Calculated properties

Task: estimate the RPBE result for Ti diffusion along the Σ11 (113)[1-10] symmetric tilt grain boundary in bcc Mo (remark: the same calculation in r2SCAN missed its lab check).
Answer: ΔE_sub of Ti relative to the most stable Ti state there 0.00 eV and excess energy of interstitial or interstitialcy Ti over the most favorable Ti state there 1.27 eV

Task: estimate the r2SCAN result for Ti diffusion along the coincidence interface of Cu(111) with Ti-terminated TiN(111) (4:3 surface unit cells, twist angle 30°, in-plane strain in TiN of -2.4% and -2.4%) (remark: this method missed its lab check; an idealized interface).
Answer: ΔE_sub of Ti relative to the most stable Ti state there 0.00 eV and relative stability of the Ti_Cu–V_Cu pair (energy above the most stable Ti state there) 0.85 eV

Q: What does PBEsol give for Ti diffusion in bulk Ru (remark: the same calculation in r2SCAN missed its lab check)?
A: The ΔE_sub of Ti relative to the most stable Ti state there is 0.00 eV and the relative stability of the Ti_Ru–V_Ru pair (energy above the most stable Ti state there) is 2.97 eV.